{"compound": "h-boron nitride", "space_group": "#194", "system": "Mg atom occupying a B lattice site neighboring H at an interstitial site, at the measured lattice, charge +1, spin 1/2, about C1 symmetry, nucleus: N with 2 B at 1.41 to 1.42 Å and 1 Mg at 1.96 Å, 2.69 Å from the atom with the most spin", "method": "PBEsol on HSE06 geometries", "¹⁴N Fermi contact hyperfine constant [MHz]": 25.5, "¹⁴N anisotropic hyperfine constant b (A∥ = a + 2b) [MHz]": 13.3, "quadrupolar coupling constant CQ for nitrogen-14 [MHz]": -1.23, "net spin within the atom's Voronoi cell [electrons]": 0.258}
{"compound": "wurtzite aluminium nitride", "space_group": "#186", "system": "Ca atom occupying an Al lattice site neighboring a Ti atom occupying an Al lattice site, charge +1, spin 1/2, about C1 symmetry, nucleus: N with 4 Al at 1.85 to 1.90 Å, 2.79 Å from the atom with the most spin", "method": "r2SCAN on HSE06 geometries", "remark": "in a test radical the isotropic part was over 25% off the all-electron value", "¹⁴N Fermi contact hyperfine constant [MHz]": 4.21, "¹⁴N anisotropic hyperfine constant b (A∥ = a + 2b) [MHz]": 3.29}
{"compound": "wurtzite GaN", "space_group": "P63mc", "system": "Au on Ga's site, charge -1, spin 1/2, about C3v symmetry, nucleus: N with 3 Ga at 1.88 to 1.90 Å and 1 Au at 2.22 Å, 2.22 Å from the atom with the most spin, mean of 3 alike", "method": "PBEsol on HSE06 geometries", "¹⁴N Fermi contact hyperfine constant [MHz]": 2.18, "¹⁴N anisotropic hyperfine constant b (A∥ = a + 2b) [MHz]": 3.10, "quadrupolar coupling constant CQ for nitrogen-14 [MHz]": 0.59, "net spin within the atom's Voronoi cell [electrons]": 0.062}